{"formula": "Ti4IrCu", "sg": "P4/mmm", "case": "(110) surface, 8.5 Å thick film", "xc": "DFT (LDA)", "remark": "doubtful: it includes the strain energy of another functional's geometry", "γ_surf [J m-2]": 2.50}
{"formula": "TaWCr2", "sg": "Fm-3m", "case": "(110) surface, 8.6 Å film", "xc": "HSE03+SOC", "remark": "doubtful: it includes the strain energy of another functional's geometry", "γ_surf [J m-2]": 3.44}
{"formula": "Sc2CuGa2", "sg": "P4/mbm", "case": "(100) surface, 12.9 Å thick film", "xc": "DFT (LDA)", "remark": "doubtful: it includes the strain energy of another functional's geometry", "γ_surf [J m-2]": 1.93}
{"formula": "AgCu4Zn5", "sg": "P4/mmm", "case": "(110) surface, 8.1 Å film", "xc": "optB88-vdW", "remark": "doubtful: it includes the strain energy of another functional's geometry", "γ_surf [J m-2]": 1.50}
{"formula": "GaSiO3", "sg": "P-31m", "case": "(11-20) surface, 9.4 Å thick film", "xc": "hybrid DFT (HSE06)", "γ_surf [J m-2]": 1.18}
{"formula": "CsAgTeCl6", "sg": "P312", "case": "(11-20) surface, 10.4 Å thick film", "xc": "DFT (LDA)", "remark": "doubtful: it includes the strain energy of another functional's geometry", "γ_surf [J m-2]": 0.30}
{"formula": "Ir3Rh", "sg": "I4/mmm", "case": "(100) surface, 7.6 Å thick film", "xc": "HISS", "remark": "doubtful: it includes the strain energy of another functional's geometry", "γ_surf [J m-2]": 3.59}
{"formula": "Mg2Cu", "sg": "Fddd", "case": "(010) surface, 8.9 Å thick film", "xc": "DFT (r2SCAN)", "γ_surf [J m-2]": 1.10}
{"formula": "Sc6Sn2O", "sg": "P-3m1", "case": "(0001) surface, 10.2 Å thick film", "xc": "hybrid DFT (HSE06)", "remark": "doubtful: it includes the strain energy of another functional's geometry", "γ_surf [J m-2]": 1.24}
{"formula": "TiAgAl2", "sg": "P4mm", "case": "(110) surface, 6.3 Å thick film", "xc": "PET-OMat-S (machine-learned potential)", "γ_surf [J m-2]": 1.14}
{"formula": "Mg2Zr2Zn", "sg": "I4/mmm", "case": "(001) surface, 10.3 Å film", "xc": "r²SCAN+D3(BJ)", "γ_surf [J m-2]": 0.97}
{"formula": "FrZnBi", "sg": "P-6m2", "case": "(11-20) surface, 9.4 Å thick film", "xc": "hybrid DFT (HSE06)", "remark": "doubtful: it includes the strain energy of another functional's geometry", "γ_surf [J m-2]": 0.22}
{"formula": "SrZn2P2", "sg": "I4/mmm", "case": "(101) surface, 11.2 Å thick film", "xc": "PBEsol+U", "remark": "doubtful: it includes the strain energy of another functional's geometry", "γ_surf [J m-2]": 0.72}
{"formula": "R-Nb2O5", "sg": "C2/m", "case": "(010) surface, 9.6 Å film", "xc": "BLYP", "remark": "doubtful: it includes the strain energy of another functional's geometry", "γ_surf [J m-2]": 0.58}
{"formula": "Fe2AgAl3", "sg": "P4/mmm", "case": "(110) surface, 8.1 Å thick film", "xc": "DFT (r2SCAN)", "remark": "doubtful: it includes the strain energy of another functional's geometry", "γ_surf [J m-2]": 1.55}
{"formula": "UCuGa", "sg": "P63/mmc", "case": "(10-10) surface, 15.8 Å thick film", "xc": "DFT (LDA)", "γ_surf [J m-2]": 1.80}
{"formula": "CsPbCl2Br", "sg": "P4/mbm", "case": "(101) surface, 9.4 Å thick film", "xc": "SCAN+rVV10", "remark": "doubtful: it includes the strain energy of another functional's geometry", "γ_surf [J m-2]": 0.23}
{"formula": "Hf2Zr3C2N3", "sg": "I4/mmm", "case": "(110) surface, 9.2 Å thick film", "xc": "rev-vdW-DF2", "remark": "doubtful: it includes the strain energy of another functional's geometry", "γ_surf [J m-2]": 1.89}
{"formula": "Zr2GaC", "sg": "R-3m", "case": "(11-20) surface, 4.9 Å thick film", "xc": "PET-OMAD-S (machine-learned potential)", "γ_surf [J m-2]": 2.28}
{"formula": "AuCu4", "sg": "Immm", "case": "(010) surface, 7.1 Å thick film", "measured": "Cu0.8Au0.2 (alloy): mean surface energy 1.16 J/m² (1123 K)", "xc": "r²SCAN+D4", "γ_surf [J m-2]": 1.82}
{"formula": "Hf3Rh2NiGa3", "sg": "P-62m", "case": "(10-10) surface, 18.4 Å thick film", "xc": "DFT-PBEsol", "γ_surf [J m-2]": 2.28}
{"formula": "Y3C2", "sg": "R-3m", "case": "(11-20) surface, 3.6 Å thick film", "xc": "DFT-PBEsol", "γ_surf [J m-2]": 1.25}
{"formula": "TiTa4Mo5", "sg": "P4/mmm", "case": "(101) surface, 9.4 Å thick film", "xc": "hybrid DFT (HSE06)", "remark": "doubtful: it includes the strain energy of another functional's geometry", "γ_surf [J m-2]": 3.10}
{"formula": "AuNi3Sn3", "sg": "Cm", "case": "(010) surface, 8.0 Å thick film", "xc": "r²SCAN+rVV10", "remark": "doubtful: it includes the strain energy of another functional's geometry", "γ_surf [J m-2]": 1.47}